DFT results

Q: What does transition-state theory on rev-vdW-DF2//r2SCAN+rVV10 give for the reaction MoOF4 → MoOF3* + F* at a full inhibitor layer of acetic acid (bound by AcOH + NH2* → C2H3O2* + NH3; 4.3 per nm²) on amorphous Si3N4 with 4.3 NH2 and 4.3 NH per nm² (1.16 nm² cell, gas at 10 Pa) (remark: not checked against measurements; from a constrained structure, not a true saddle; its edge-sharing tetrahedra may be unusually reactive; one patch of a glass that a learned potential made; other bonds change too; the product can fall back, so it assumes a further step that takes 1 s; the slab has a lower form; the true top may be higher; with estimated vibrations)?
A: The log10 of the net turnover frequency in s⁻¹ at 250 °C, neglecting competing reactions is -2.8, the log10 of the net turnover frequency in s⁻¹ at 400 °C, neglecting competing reactions is -4.9 and the log10 of the net turnover frequency in s⁻¹ at 550 °C, neglecting competing reactions is -6.3.

Q: What does transition-state theory on rev-vdW-DF2//r2SCAN+rVV10 give for the reaction MoO2Cl2 → MoO2Cl* + Cl* at a full inhibitor layer of butylphosphonic acid (bound by BuPO3H2 → PC4H10O3* + ½ H2; 5.7 per nm²) on Ru(0001) (clean surface) (1.57 nm² cell, gas at 10 Pa) (remark: not checked against measurements; an inhibitor lifts off the surface, over an unknown barrier; includes a rearrangement of the surface; the adsorbed precursor is ionized, so this holds only at about one per cell; the inhibitors move aside, over an unknown barrier; the product can fall back, so it assumes a further step that takes 1 s; the reference layer relaxed to a lower form; the top may be a constrained point on the way into the layer; with estimated vibrations)?
A: The log10 of the net turnover frequency in s⁻¹ at 250 °C, neglecting competing reactions is -11.6, the log10 of the net turnover frequency in s⁻¹ at 400 °C, neglecting competing reactions is -12.0 and the log10 of the net turnover frequency in s⁻¹ at 550 °C, neglecting competing reactions is -12.3.

Task: estimate the transition-state theory on optB88-vdW//r2SCAN+rVV10 result for the reaction O-[C3H9Si]* + InMe3 → O-InMe2* + [C3H9Si]Me (InMe3 = trimethylindium) at a full inhibitor layer of (dimethylamino)trimethylsilane (bound by SiMe3(NMe2) + H* → SiC3H9* + C2H7N; 2.8 per nm²) on amorphous SiO2 with 4.1 OH per nm² (1.45 nm² cell, gas at 10 Pa) (remark: not checked against measurements; one patch of a glass that a learned potential made; the slab has a lower form; with estimated vibrations).
Answer: log10 of the net turnover frequency in s⁻¹ at 150 °C, neglecting competing reactions -20.9, log10 of the net turnover frequency in s⁻¹ at 250 °C, neglecting competing reactions -17.5 and log10 of the net turnover frequency in s⁻¹ at 350 °C, neglecting competing reactions -15.1

Task: estimate the transition-state theory on HSE06-D3(BJ)//r2SCAN+rVV10 result for the reaction Mo(CO)6 → Mo(CO)5* + CO at a full inhibitor layer of 1-octanethiol (bound by OctSH + OH* → C8H17S* + H2O; 4.5 per nm²), less one molecule per cell, on amorphous Al<sub>2</sub>O<sub>3</sub> with 7.2×10¹⁴ OH/cm² (1.11 nm² cell, gas at 10 Pa) (remark: not checked against measurements; from a constrained structure, not a true saddle; one patch of a glass that a learned potential made; the final products' energy is unknown; the slab has a lower form; with estimated vibrations).
Answer: log10 of the net turnover frequency in s⁻¹ at 150 °C, neglecting competing reactions -50.9, log10 of the net turnover frequency in s⁻¹ at 250 °C, neglecting competing reactions -41.2 and log10 of the net turnover frequency in s⁻¹ at 350 °C, neglecting competing reactions -34.6

Q: What does transition-state theory on optB88-vdW//r2SCAN+rVV10 give for the reaction Mo(NMe2)4 → Mo(NMe2)3* + NMe2* (with one of the surface's O pulled off it and onto the Mo; Mo(NMe2)4 = tetrakis(dimethylamido)molybdenum) on amorphous MoO3 with 4.1 OH per nm² (a model of molybdenum's native oxide) (1.46 nm² cell, gas at 10 Pa) (remark: r2SCAN+rVV10 missed its lab check on sticking probabilities; from a constrained structure, not a true saddle; its electronic state is in doubt; one patch of a glass that a learned potential made; other bonds change too; with estimated vibrations)?
A: The log10 of the net turnover frequency in s⁻¹ at 150 °C, neglecting competing reactions is -10.9, the log10 of the net turnover frequency in s⁻¹ at 250 °C, neglecting competing reactions is -6.4, the log10 of the net turnover frequency in s⁻¹ at 350 °C, neglecting competing reactions is -3.4 and the log10 of the net turnover frequency in s⁻¹ at 450 °C, neglecting competing reactions is -1.3.

Q: What does transition-state theory on ωB97M-V//r2SCAN+rVV10 give for the reaction GeH4 → GeH3* + H* (opening one of the surface's Si-Si bonds) on Si(110), with one H on each top Si atom (1.25 nm² cell, gas at 10 Pa) (remark: r2SCAN+rVV10 missed its lab check on sticking probabilities; the product can fall back, so it assumes a further step that takes 1 s; with estimated vibrations)?
A: The log10 of the net turnover frequency in s⁻¹ at 150 °C, neglecting competing reactions is -30.1, the log10 of the net turnover frequency in s⁻¹ at 250 °C, neglecting competing reactions is -24.0, the log10 of the net turnover frequency in s⁻¹ at 350 °C, neglecting competing reactions is -19.8 and the log10 of the net turnover frequency in s⁻¹ at 450 °C, neglecting competing reactions is -16.9.

Q: What does transition-state theory on r2SCAN+rVV10 give for the reaction HfCp2Cl2 → Hf(C5H5)2Cl* + Cl* (HfCp2Cl2 = dichlorobis(cyclopentadienyl)hafnium) at a full inhibitor layer of bis(dimethylamino)dimethylsilane (bound by SiMe2(NMe2)2 → SiC4H12N* + C2H6N*; 1.3 per nm²) on W(110) (clean surface) (1.48 nm² cell, gas at 10 Pa) (remark: not checked against measurements; a product has no bond to the surface, and might desorb; its electronic state is in doubt; the inhibitors move aside, over an unknown barrier; the product can fall back, so it assumes a further step that takes 1 s; with estimated vibrations)?
A: The log10 of the net turnover frequency in s⁻¹ at 150 °C, neglecting competing reactions is -19.7, the log10 of the net turnover frequency in s⁻¹ at 250 °C, neglecting competing reactions is -18.8 and the log10 of the net turnover frequency in s⁻¹ at 350 °C, neglecting competing reactions is -18.2.

Task: estimate the transition-state theory on HSE06-D3(BJ)//r2SCAN+rVV10 result for the reaction O-H* + Hf(MeCp)2Me2 → O-Hf(MeCp)2Me* + CH4 (Hf(MeCp)2Me2 = dimethylbis(methylcyclopentadienyl)hafnium) at a full inhibitor layer of bis(dimethylamino)dimethylsilane (bound by SiMe2(NMe2)2 + H* → SiC4H12N* + C2H7N; 1.7 per nm²), less one molecule per cell, on amorphous HfO<sub>2</sub> with 6.7×10¹⁴ OH/cm² (1.19 nm² cell, gas at 10 Pa) (remark: not checked against measurements; one patch of a glass that a learned potential made; with estimated vibrations).
Answer: log10 of the net turnover frequency in s⁻¹ at 150 °C, neglecting competing reactions -1.5, log10 of the net turnover frequency in s⁻¹ at 250 °C, neglecting competing reactions 0.8 and log10 of the net turnover frequency in s⁻¹ at 350 °C, neglecting competing reactions 0.5

Q: What does transition-state theory on r2SCAN+rVV10 give for the reaction Ta(NtBu)(NMe2)3 → Ta(NMe2)3* + NtBu* (Ta(NtBu)(NMe2)3 = (tert-butylimido)tris(dimethylamido)tantalum) on Mo(110) (clean surface) (1.12 nm² cell, gas at 10 Pa) (remark: this method missed its lab check on sticking probabilities; crowded by its periodic images; with estimated vibrations)?
A: The log10 of the net turnover frequency in s⁻¹ at 150 °C, neglecting competing reactions is 3.7, the log10 of the net turnover frequency in s⁻¹ at 250 °C, neglecting competing reactions is 4.1, the log10 of the net turnover frequency in s⁻¹ at 350 °C, neglecting competing reactions is 4.0 and the log10 of the net turnover frequency in s⁻¹ at 450 °C, neglecting competing reactions is 4.0.

Q: What does transition-state theory on rev-vdW-DF2//r2SCAN+rVV10 give for the reaction TiCl4 → TiCl3* + Cl* at a full inhibitor layer of acetic acid (bound by AcOH → C2H3O2* + ½ H2; 5.6 per nm²), less one molecule per cell, on bare TiN(100) (1.78 nm² cell, gas at 10 Pa) (remark: not checked against measurements; from a constrained structure, not a true saddle; the product can fall back, so it assumes a further step that takes 1 s; with estimated vibrations)?
A: The log10 of the net turnover frequency in s⁻¹ at 150 °C, neglecting competing reactions is -4.6, the log10 of the net turnover frequency in s⁻¹ at 250 °C, neglecting competing reactions is -5.0 and the log10 of the net turnover frequency in s⁻¹ at 350 °C, neglecting competing reactions is -6.3.

Task: estimate the transition-state theory on optB88-vdW//r2SCAN+rVV10 result for the reaction [C4H9S]* + AlCl3 → Cl* + [C4H9S]AlCl2* at a full inhibitor layer of butanethiol (bound by BuSH → C4H9S* + ½ H2; 6.1 per nm²), less one molecule per cell, on Cu(111) (clean surface) (1.48 nm² cell, gas at 10 Pa) (remark: not checked against measurements; from a constrained structure, not a true saddle; the product can fall back, so it assumes a further step that takes 1 s; the top may be a constrained point on the way into the layer; with estimated vibrations).
Answer: log10 of the net turnover frequency in s⁻¹ at 150 °C, neglecting competing reactions -0.3, log10 of the net turnover frequency in s⁻¹ at 250 °C, neglecting competing reactions -2.6 and log10 of the net turnover frequency in s⁻¹ at 350 °C, neglecting competing reactions -4.1

Q: What does transition-state theory on HSE06-D3(BJ)//r2SCAN+rVV10 give for the reaction OH* + BuPO3H2 → O2P(OH)Bu* + H2O (BuPO3H2 = butylphosphonic acid) on native oxide of Co metal (wurtzite CoO(0001) model, 5.7 bridging OH groups per nm²) (1.40 nm² cell, gas at 10 Pa) (remark: r2SCAN+rVV10 missed its lab check on sticking probabilities; an upper limit; no saddle was found; with estimated vibrations)?
A: The log10 of the net turnover frequency in s⁻¹ at 150 °C, neglecting competing reactions is 4.3, the log10 of the net turnover frequency in s⁻¹ at 250 °C, neglecting competing reactions is 4.3, the log10 of the net turnover frequency in s⁻¹ at 350 °C, neglecting competing reactions is 4.3 and the log10 of the net turnover frequency in s⁻¹ at 450 °C, neglecting competing reactions is 4.2.

Q: What does transition-state theory on rev-vdW-DF2//r2SCAN+rVV10 give for the reaction Ge-H* + BCl3 → Ge-Cl* + BHCl2 on Si<sub>0.5</sub>Ge<sub>0.5</sub>(100)-2×1 surface with one hydrogen atom bonded to each end of every dimer (1.22 nm² cell, gas at 10 Pa) (remark: this method missed its lab check on sticking probabilities; one random arrangement of the alloy)?
A: The log10 of the net turnover frequency in s⁻¹ at 150 °C, neglecting competing reactions is -2.1, the log10 of the net turnover frequency in s⁻¹ at 250 °C, neglecting competing reactions is -1.6, the log10 of the net turnover frequency in s⁻¹ at 350 °C, neglecting competing reactions is -1.3 and the log10 of the net turnover frequency in s⁻¹ at 450 °C, neglecting competing reactions is -1.0.